When tetragonal LaCo$_2$SiP [I4mm, no. 107] is calculated with HSE06 hybrid DFT, the sizes of the largest moments within atomic spheres (Co) is 1.22 μB. When Nb2Ni3Rh3 [Pmmm] is calculated with r2SCAN meta-GGA, the volume is 13.3 Å³ per atom. We ran r2SCAN+rVV10 on triclinic KH$_2$S$_4$ [P1, no. 1] and found that its distance to the next valence band is 0.09 eV. When monoclinic Rb$_2$TlInBr$_4$ [P2/m, no. 10] is calculated with HSE06 hybrid DFT, the calculated band gap is 3.43 eV. We ran HSE06 hybrid DFT on YScS3 [Pnma] and found that its calculated least direct gap is 1.12 eV and its calculated band gap with spin-orbit coupling is 1.12 eV. We ran r2SCAN meta-GGA on orthorhombic Sc$_3$Rh$_4$As$_4$ [Immm, no. 71] and found that its reflectance (450 nm) is 50 %, its reflectance (550 nm) is 48 %, its reflectance (633 nm) is 50 % and its reflectance (650 nm) is 50 %. We ran r2SCAN+rVV10 on triclinic C$_{13}$H$_{14}$N$_2$O$_3$S [P$\bar{1}$, no. 2] and found that its elastic constant (C24) is -1.8 GPa, its elastic constant (C25) is -1.8 GPa, its elastic constant (C26) is -0.4 GPa, its elastic constant (C34) is 3.3 GPa, its elastic constant (C35) is -4.4 GPa and its elastic constant (C36) is -0.5 GPa. We ran r2SCAN+rVV10 on monoclinic C$_8$H$_{24}$Br$_2$N$_4$ [P2$_1$/c, no. 14] and found that its formation energy is -0.27 eV per atom. We ran r2SCAN+U on rhombohedral Cr$_2$(PO$_4$)$_3$ [R$\bar{3}$c, no. 167] and found that its states at the Fermi level per eV per atom of its element (Cr 3d) is 0.94, its states at the Fermi level per eV per atom of its element (P 3p) is 0.015 and its states at the Fermi level per eV per atom of its element (O 2p) is 0.31. When Ca2Zn6Ga [P-3m1] is calculated with r2SCAN meta-GGA, the reflectance (450 nm) is 66 %, the reflectance (550 nm) is 70 %, the reflectance (633 nm) is 77 % and the reflectance (650 nm) is 78 %. When Ag2ZnO4 [I41/a] is calculated with r2SCAN meta-GGA, the electron density of states mass is 7.0 m_e, the effective density of conduction states at 300 K is 4.6e+20 per cm³, the distance to the next conduction band is 0.26 eV, the hole mass is 2.8 m_e, the hole density of states mass is 7.9 m_e and the effective density of valence states at 300 K is 5.6e+20 per cm³. We ran r2SCAN shifted to the HSE06 gap on Nd2W2O7(TeO3)2 [P-1] and found that its refractive index at long wavelengths is 2.10, its electronic permittivity is 4.40, its refractive index at 589 nm is 2.15, its birefringence at long wavelengths is 0.081, its birefringence at 589 nm is 0.090 and its Abbe number is 28. We ran r2SCAN meta-GGA on Ta5Mo [P4/mmm] and found that its nearest neighbours (Ta–Mo) is 2.79 Å and its nearest neighbours (Ta–Ta) is 2.84 Å. When recoil-free γ-ray resonance absorption by iridium-193 in orthorhombic La$_6$IrZn$_5$ [Cmmm, no. 65] is calculated with r2SCAN meta-GGA, the isomer shift against Ir metal (Ir) is 2.28 mm/s. We ran r2SCAN meta-GGA on orthorhombic RbGaH$_3$ [Imm2, no. 44] and found that its volume is 19.8 Å³ per atom. We ran HSE06 hybrid DFT on orthorhombic AuF$_2$ [Immm, no. 71] and found that its calculated band gap is 2.69 eV.